mBEEF gives TiAu$_{3}$ (space group Pm$\bar{3}$m, no. 221) an E$_{f}$ of -0.28 eV/atom.
r2SCAN+rVV10+SOC gives C$_{6}$F$_{4}$I$_{2}$ (space group P2$_{1}$/c, no. 14) ((001)-plane biaxial strain: +2%, cell clamped out of plane) a directionally averaged hole effective mass (harmonic mean) of 1.950 m0.
HISS predicts that Zr$_{8}$OsRu (space group P$\bar{1}$, no. 2) (uniaxial strain ∥ [001]: -1.6%) has a DOS near E$_{F}$ (about ±0.2 eV) of 0.812 states/eV per atom.
CHGNet 0.3.0 (machine-learned potential) predicts that KLaZrSnO6 (space group I-4) (-1% biaxial strain in the (110) plane) has a mean atomic volume of 13.9 Å³/atom.
HSE06+BSE predicts that KSrBi (space group P4/nmm, no. 129) has a median ħω of optical transitions of 2.690 eV.
vdW-DF-cx gives AgGa$_{2}$PSe$_{2}$ (space group I$\bar{4}$m2, no. 119) (remark: doubtful: the gap is so narrow that the bands may be inverted) an effective mass of electrons of 0.05 m0.
RS-DDH predicts that In2Si2O7 (space group Fd-3m) has a theoretical minimum direct energy gap of 4.912 eV.
HSE06 gives CaAg$_{2}$SnS$_{4}$ (space group I$\bar{4}$2m, no. 121) a mean atomic volume of 25.9 Å³/atom.
r²SCAN gives ZrTiC$_{2}$ (space group P$\bar{3}$m1, no. 164) an E$_{f}$ of -0.99 eV/atom.
MS-PBEl predicts that CrCoGe (space group P-62m) has a net magnetic moment μ of 0.92 μ_B/atom.
r²SCAN gives HfTa6Nb2 (space group P-3m1) a D$_{calc}$ of 14.49 g cm⁻³, a mean nearest-neighbour distance of 2.841 Å, a length of lattice vector a of 4.696 Å, a c of 8.702 Å and an average Hf-site bond length (8 nearest neighbors) of 2.925 Å.
optB88-vdW gives InGa$_{6}$As$_{6}$Sb (space group R3m, no. 160) (pressurized to 8 GPa) (remark: doubtful: the gap is so narrow that the bands may be crossed or inverted) a theoretical bandgap of 0.07 eV.
MS-PBEl gives ZrNb$_{3}$Os (space group R3m, no. 160) a DOS near E$_{F}$ (about ±0.2 eV) of 0.891 states/eV per atom.
r²SCAN predicts that Ni$_{4}$Se (space group I$\bar{4}$2m, no. 121) (with the lattice vectors of Pd$_{4}$Se) has a net magnetic moment μ of 0.39 μ_B/atom.
rev-vdW-DF2 predicts that Te$_{3}$As$_{4}$ (space group R$\bar{3}$m, no. 166) ((0001) biaxial strain, ε = +1.2%) has a mean atomic volume of 26.2 Å³/atom.
HSE06+D3(BJ) predicts that WMo$_{2}$TiSe$_{8}$ (space group P3m1, no. 156) (uniaxial strain ∥ [11$\bar{2}$0]: +2.4%) has a theoretical bandgap of 0.00 eV.
SCAN+rVV10 predicts that Pb5HgS4Se2 (space group P-6m2) has a mean atomic volume of 31.8 Å³/atom.
PBEsol predicts that TiAgAl$_{3}$ (space group P3m1, no. 156) (pressurized to 5 GPa) has a DOS near E$_{F}$ (about ±0.2 eV) of 0.612 states/eV per atom.
TM predicts that CoNi2Ga (space group P4/mmm) (-1% biaxial strain in the (001) plane) has a DOS near E$_{F}$ (about ±0.2 eV) of 0.801 states/eV per atom, a ⟨v$_{F}$⟩ of 2.241 10⁵ m/s, a spin polarization P close to the Fermi level of -73.15 %, a maximum atom-resolved spin moment of 1.534 μ_B, an E$_{strained}$ − E$_{unstrained}$ of 1.850 meV atom⁻¹ and a mean biaxial stress (tension positive) of -2.246 GPa.
HSE06 predicts that Mg$_{2}$Mn$_{2}$S$_{3}$Se (space group R3m, no. 160) (remark: not the ground state) has a net magnetic moment μ of 1.25 μ_B/atom.
r²SCAN predicts that CdPo (space group F$\bar{4}$3m, no. 216) has an E$_{f}$ of -0.37 eV/atom.
PET-OMat-S (machine-learned potential) gives KCN (space group R3m, no. 160) a mean atomic volume of 20.4 Å³/atom.
MACE-MPA-0 (machine-learned potential) predicts that Zr$_{3}$NbMn$_{4}$ (space group Pmmm, no. 47) has an arithmetic mean of the Voigt and Reuss shear moduli of 63.97 GPa, a VRH Young's modulus of 165.1 GPa, a Poisson's ratio ν$_{H}$ in the Hill approximation of 0.290, a longitudinal wave speed c$_{L}$ in a polycrystal of 5.325 km s⁻¹, a transverse acoustic velocity v$_{T}$ in polycrystalline form of 2.896 km s⁻¹ and a θ$_{D}$^el of 382.1 K.
PET-OMat-S (machine-learned potential) gives MnCo$_{5}$Ga$_{2}$ (space group I4/mmm, no. 139) ((110) biaxial strain, ε = +2%) an E$_{strained}$ − E$_{unstrained}$ of 5.116 meV atom⁻¹ and a mean biaxial stress (tension positive) of 3.523 GPa.
PET-OMat-S (machine-learned potential) predicts that KScTe2 (space group R-3m) has a mean atomic volume of 33.1 Å³/atom.
PBEsol gives Sc$_{2}$FeAl$_{4}$Sn$_{2}$ (space group I4/mmm, no. 139) a length of lattice vector a of 4.159 Å, a c of 19.28 Å, a D$_{calc}$ of 4.891 g cm⁻³ and a mean nearest-neighbour distance of 2.652 Å.
PBEsol predicts that Zr$_{2}$MnCu (space group P4/mmm, no. 123) (P4/mmm ordering, 33% unlike pairs) has a DOS near E$_{F}$ (about ±0.4 eV) of 0.901 states/eV per atom.
PET-OMat-S+D3(BJ) (machine-learned potential) gives TeAsI (space group C2/m) a mean atomic volume of 31.1 Å³/atom.
r²SCAN gives 1:2 ordered perovskite Ba$_{3}$CoNb$_{2}$O$_{9}$ (remark: doubtful) a DOS near E$_{F}$ (about ±0.4 eV) of 0.236 states/eV per atom.
PBEsol gives Rb$_{2}$LaInO$_{4}$ (space group P2/m, no. 10) (with the lattice vectors of Rb$_{2}$LaYO$_{4}$) a directionally averaged hole effective mass (harmonic mean) of 1.526 m0, an arithmetic mean of the Voigt and Reuss shear moduli of 33.33 GPa, a VRH Young's modulus of 85.74 GPa, a Poisson's ratio ν$_{H}$ in the Hill approximation of 0.286 and a longitudinal wave speed c$_{L}$ in a polycrystal of 4.444 km s⁻¹.
PBEsol predicts that Ga$_{2}$In$_{2}$B$_{2}$AsSb$_{5}$ (space group Pmm2, no. 25) (pressurized to 1.5 GPa) has a DOS near E$_{F}$ (about ±0.4 eV) of 0.072 states/eV per atom.
r2SCAN+SOC predicts that SrYMg4Pt2 (space group Amm2) (+1% uniaxial strain along [100]) has a DOS near E$_{F}$ (about ±0.2 eV) of 0.530 states/eV per atom.